Task: estimate the r2SCAN result for the (211) surface of B2 MnZn (Pm-3m).
Answer: work function 4.33 eV

Q: What does r2SCAN give for TiFeMn3N4(010) (Cmm2, no. 35)?
A: The work function is 3.82 eV.

Q: What does r2SCAN give for Mn2MoB4(130) (Immm, no. 71)?
A: The work function is 3.96 eV.

Q: What does r2SCAN give for hexagonal Cr5Si3(0001) (P63/mcm, no. 193)?
A: The work function is 3.76 eV.